## lead tin sulfide (Pb3SnS4) (R-3m), at p = 8 GPa
SG4 results
lowest optical phonon frequency at Γ (imaginary shown as negative): 52.59 cm-1

## Al1 P1 S1 Sn1 (P3m1)
LDA results
lowest optical phonon frequency at Γ (imaginary shown as negative): 69.03 cm-1

## NbNi6Ge (P-6m2)
SevenNet-l3i5 (machine-learned potential) results
lowest optical phonon frequency at Γ (imaginary shown as negative): 96.62 cm-1

## baddeleyite-type NbNO (P21/c), +1% biaxial strain in the (010) plane
r²SCAN+D3(BJ) results
lowest optical phonon frequency at Γ (imaginary shown as negative): 153.5 cm-1
average ε∞: 9.351
long-wavelength index of refraction (isotropic average): 3.058

## NiCuAl2 (P4/mmm)
r²SCAN results
lowest optical phonon frequency at Γ (imaginary shown as negative): 101.4 cm-1

## intermetallic NbIr (Cmmm)
PBEsol results
lowest optical phonon frequency at Γ (imaginary shown as negative): 70.34 cm-1

## intermetallic NiCu3Ag2 (P-3m1), +2% axial strain along [0001] at fixed cross-section
EAM (force field) results
lowest optical phonon frequency at Γ (imaginary shown as negative): 39.22 cm-1

## C1 Hf4 N3 (P4/mmm)
PBEsol results
lowest optical phonon frequency at Γ (imaginary shown as negative): 109.0 cm-1
ρab (phonon-limited, 300 K): 13.14 μΩ cm
c-axis electron-phonon resistivity at 300 K: 13.93 μΩ cm
e-ph coupling constant: 0.601
electron mean free path at 300 K: 6.707 nm

## CdHgZn2Se4 (P3m1), at 4 GPa
PET-OMat-S (machine-learned potential) results
lowest optical phonon frequency at Γ (imaginary shown as negative): 16.58 cm-1

## ZrRuAg2 (I4/mmm)
HSE06 results
lowest optical phonon frequency at Γ (imaginary shown as negative): 111.9 cm-1

## Mn3Ge (P63/mmc)
HSE06 results
remark: doubtful
lowest optical phonon frequency at Γ (imaginary shown as negative): 95.02 cm-1

## K4 P2 Pd1 S8 (P-1)
PBEsol results
lowest optical phonon frequency at Γ (imaginary shown as negative): 42.72 cm-1